DFT results

According to LDA, the (11-20) surface of InAlPAs [R3m] (10.1 Å film) has a surface energy γ of 0.74 J m-2.
According to PET-MAD-S 1.6 (machine-learned potential), the (110) surface of WGeSi [I4mm] (7.0 Å film) has a surface energy γ of 1.81 J m-2.
According to PET-MAD-S 1.6 (machine-learned potential), trigonal ordered PbS0.5Se0.5(11-20) surface [P3m1] (8.4 Å thick layer) has a surface energy γ of 0.31 J m-2.
According to WC, the (001) facet of monoclinic Pt3Pd2 intermetallic [C2/m] (4.4 Å thick layer) (remark: doubtful: it includes the strain energy of another functional's geometry) has a surface energy γ of 2.25 J m-2.
At the PBE level, the (010) facet of monoclinic SrLaPd4As4 (strontium lanthanum palladium arsenide) [C2/m] (4.3 Å thick layer) (remark: doubtful: it includes the strain energy of another functional's geometry) shows a surface energy γ of 0.85 J m-2.
At the PET-OMAD-S (machine-learned potential) level, chalcopyrite MgSiN2(110) surface (8.2 Å thick layer) shows a surface energy γ of 2.18 J m-2.
At the PBE level, monoclinic ordered TiGe0.5Si1.5(100) surface [C2] (8.5 Å thick layer) shows a surface energy γ of 1.67 J m-2.
At the PBE level, the (10-10) surface of GaNbC2 [P63mc] (5.9 Å film) shows a surface energy γ of 1.56 J m-2.
According to PET-OMat-S (machine-learned potential), tetragonal rutile VO2(001) surface (7.0 Å thick layer) has a surface energy γ of 1.52 J m-2.
At the revPBE level, tetragonal ordered GaAs0.2Sb0.8(100) surface [I-4m2] (4.3 Å thick layer) (remark: doubtful: it includes the strain energy of another functional's geometry) shows a surface energy γ of 0.31 J m-2.
At the PBEsol level, δ′-NbN(10-10) surface (10.3 Å thick layer) (remark: doubtful: it includes the strain energy of another functional's geometry) shows a surface energy γ of 2.59 J m-2.
At the RPBE level, rhombohedral ordered AlP0.5As0.5(11-20) surface [R3m] (7.9 Å thick layer) (remark: doubtful: it includes the strain energy of another functional's geometry) shows a surface energy γ of 0.66 J m-2.
According to PET-OMat-S (machine-learned potential), the (10-10) facet of trigonal Mg2CdZn3O6 (magnesium cadmium zinc oxide) [P31m] (9.9 Å thick layer) has a surface energy γ of 1.07 J m-2.
According to PBE, the (0001) facet of rhombohedral Fe2S3 (iron sulfide) [R-3c] (4.7 Å thick layer) (remark: doubtful) has a surface energy γ of 0.79 J m-2.
According to PET-OMat-S (machine-learned potential), the (11-20) surface of GaAs [P63/mmc] (5.6 Å film) has a surface energy γ of 0.37 J m-2. In experiments on GaAs (F-43m), the surface energy is 0.76 J/m² ((110) face, fracture surface energy).
At the PBE level, the (11-20) surface of YSc [P-6m2] (10.3 Å film) (remark: doubtful: it includes the strain energy of another functional's geometry) shows a surface energy γ of 1.05 J m-2.